DFT results

With LDA, we obtain for Al substituting for Si (next to 6 Ni and 2 Si) in Ni4GeSi3 [Cmc21] (16.7% Al) a density of states within about 0.4 eV of the Fermi energy of 0.276 states/eV per atom.
Calculations on a neutral Pd-on-In antisite (4-fold site) in Ba2Pd4ZnIn3 [C222] (30-atom cell) with PBEsol yield a density of states within about 0.4 eV of the Fermi energy of 0.479 states/eV per atom.
With r²SCAN, we obtain for neutral titanium on the niobium site (Ti(Nb)) in TiNbZn₄ [F4̄3m] (24-atom supercell) a density of states within about 0.4 eV of the Fermi energy of 0.952 states/eV per atom.
Calculations on a tantalum-on-hafnium substitution (Ta(Hf)) (15-fold site) in Hf₅Ge₃ [P6₃/mcm] (on 1 of 20 sublattice sites) with PBEsol yield a density of states within about 0.4 eV of the Fermi energy of 0.530 states/eV per atom.
Calculations on Nb₄O₅ [P4₂/nmc] with r²SCAN-L yield a density of states within about 0.4 eV of the Fermi energy of 0.322 states/eV per atom.
Calculations on TiNb₄ [I4/m] with PBEsol yield a density of states within about 0.4 eV of the Fermi energy of 1.450 states/eV per atom.
Calculations on a neutral Sb vacancy in AuSn3Sb2 [I4/mmm] (30-atom cell) with PBEsol yield a density of states within about 0.4 eV of the Fermi energy of 0.466 states/eV per atom.
With r²SCAN+rVV10, we obtain for KLaFe₂O₆ [P4/mmm] a density of states within about 0.4 eV of the Fermi energy of 0.185 states/eV per atom and a largest on-site spin moment of 3.279 Bohr magnetons.
With PBEsol, we obtain for a zinc-on-indium substitution (Zn(In)) (site 1 of 3) in Ag₂In [P6̄m2] (on 1 of 16 sublattice sites) (remark: doubtful) a density of states within about 0.4 eV of the Fermi energy of 0.250 states/eV per atom.
With HSE06, we obtain for indium bismuthide (InBi) [P4/nmm] a density of states within about 0.4 eV of the Fermi energy of 0.279 states/eV per atom.
Calculations on a neutral Si vacancy (site 1 of 2) in Sn3Ge3Si [P1] (42-atom cell) with HSE12s yield a density of states within about 0.4 eV of the Fermi energy of 0.130 states/eV per atom.
With HSE06, we obtain for a neutral Nb vacancy (site 1 of 2) in Nb2WMoSi8 [Cmm2] (36-atom cell) a density of states within about 0.4 eV of the Fermi energy of 0.236 states/eV per atom.
With r²SCAN, we obtain for rock-salt tantalum monocarbide a density of states within about 0.4 eV of the Fermi energy of 0.297 states/eV per atom.
With r²SCAN, we obtain for a manganese-on-vanadium substitution (Mn(V)) (site 3 of 3) in VWN₂ [P3m1] (on 1 of 12 sublattice sites) a density of states within about 0.4 eV of the Fermi energy of 0.414 states/eV per atom, a spin polarisation of the electronic states near the Fermi level of 1.05 %, a net magnetic moment of the simulation cell (spin only) of 2.445 Bohr magnetons and a largest on-site spin moment of 3.388 Bohr magnetons.
With PBEsol, we obtain for a neutral missing oxygen atom (V(O)) (site 2 of 3) in Ba₃Rh₂O₇ [I4/mmm] (24-atom supercell) a density of states within about 0.4 eV of the Fermi energy of 0.671 states/eV per atom, a spin polarisation of the electronic states near the Fermi level of -18.40 %, a net magnetic moment of the simulation cell (spin only) of 3.158 Bohr magnetons and a largest on-site spin moment of 0.743 Bohr magnetons.
Calculations on a neutral hydrogen interstitial (Hᵢ) in trigonal barium disilicide [P3̄m1] (27-atom supercell) with OFR2 (remark: doubtful) yield a density of states within about 0.4 eV of the Fermi energy of 0.268 states/eV per atom.
With PBEsol, we obtain for Ge substituting for Ga in VFe2Ga [Fm-3m] (1 in 8) a density of states within about 0.4 eV of the Fermi energy of 0.828 states/eV per atom.
Calculations on InPd₂SbBi [C2/m] with PBEsol yield a density of states within about 0.4 eV of the Fermi energy of 0.357 states/eV per atom, a Voigt–Reuss–Hill shear modulus of 26.66 GPa, a Hill Young's modulus EH of 73.08 GPa, a maximum phonon frequency at Γ (simulation cell) of 187.7 cm-1, a ν (Hill average) of 0.371 and an isotropic aggregate VP of 3.630 km/s.
Calculations on a neutral missing nickel atom (V(Ni)) (site 1 of 2) in Y₄RuNi₃ [P4/mmm] (32-atom supercell) with HSE06 yield a density of states within about 0.4 eV of the Fermi energy of 0.468 states/eV per atom.
With r²SCAN, we obtain for a neutral missing silicon atom (V(Si)) (6-fold site) in LaRhSi₂ [P2₁/m] (32-atom supercell) a density of states within about 0.4 eV of the Fermi energy of 0.446 states/eV per atom.
Calculations on a cadmium-on-copper substitution (Cd(Cu)) (site 2 of 2) in Zr₂PdNiCu₂In₂ [P4̄m2] (on 1 of 8 sublattice sites) with r²SCAN yield a density of states within about 0.4 eV of the Fermi energy of 0.365 states/eV per atom.
Calculations on Pd₅Te [C2/m] with HSEsol yield a density of states within about 0.4 eV of the Fermi energy of 0.393 states/eV per atom.
With SCAN, we obtain for AlB2-type hafnium diboride [P6/mmm] a density of states within about 0.4 eV of the Fermi energy of 0.086 states/eV per atom.
With r²SCAN-L, we obtain for a scandium-on-titanium substitution (Sc(Ti)) in Ti₂Ir₆B [Fm3̄m] (on 1 of 8 sublattice sites) a density of states within about 0.4 eV of the Fermi energy of 0.387 states/eV per atom.
With r²SCAN, we obtain for a lead-on-silicon substitution (Pb(Si)) in ScPd₅Si [P4/mmm] (on 1 of 4 sublattice sites) a density of states within about 0.4 eV of the Fermi energy of 0.210 states/eV per atom.
With vdW-DF-cx, we obtain for a neutral missing barium atom (V(Ba)) in Ba₂Au₄In₃Sb [P4̄m2] (30-atom supercell) a density of states within about 0.4 eV of the Fermi energy of 0.481 states/eV per atom.
Calculations on a phosphorus-on-nitrogen substitution (P(N)) (3-fold site) in ditungsten trinitride (W₂N₃) [P6₃/mmc] (on 1 of 24 sublattice sites) with SCAN+rVV10 yield a density of states within about 0.4 eV of the Fermi energy of 0.318 states/eV per atom.
With BEEF-vdW, we obtain for MnCo₄ [P1̄] a density of states within about 0.4 eV of the Fermi energy of 1.281 states/eV per atom, a spin polarisation of the electronic states near the Fermi level of -39.06 % and a largest on-site spin moment of 2.671 Bohr magnetons.
With WC, we obtain for a carbon-on-nitrogen substitution (C(N)) (5-fold site) in Nb₄N₅ [I4/m] (on 1 of 20 sublattice sites) a density of states within about 0.4 eV of the Fermi energy of 0.239 states/eV per atom.
With HSE12s, we obtain for a neutral missing strontium atom (V(Sr)) in SrZn₃Sb₃ [R3̄] (28-atom supercell) a density of states within about 0.4 eV of the Fermi energy of 0.414 states/eV per atom.
With BEEF-vdW, we obtain for a neutral Au vacancy in Ba2AuZn3 [Fmmm] (36-atom cell) a density of states within about 0.4 eV of the Fermi energy of 0.763 states/eV per atom.
With r²SCAN, we obtain for a molybdenum-on-manganese substitution (Mo(Mn)) in MnPt₄PdAs [P4/mmm] (on 1 of 4 sublattice sites) a density of states within about 0.4 eV of the Fermi energy of 0.377 states/eV per atom, a spin polarisation of the electronic states near the Fermi level of 19.27 %, a net magnetic moment of the simulation cell (spin only) of 15.41 Bohr magnetons and a largest on-site spin moment of 4.357 Bohr magnetons.